| formula | space group | method | volumetric swelling on lithium uptake [%] | mean lithium intercalation potential [V] | energy above competing phases after full Li insertion [meV per atom] | lithium uptake in atoms per formula unit | average binding energy of interstitial Li [eV] |
|---|---|---|---|---|---|---|---|
| Y2V3O9 | P21 | r2SCAN+U | 0.3 | 3.02 | 76 | 0.5 | 3.02 |
| Magnéli phase V5O9 | P-1 | r2SCAN+U | 2.8 | 1.99 | 54 | 1 | 1.99 |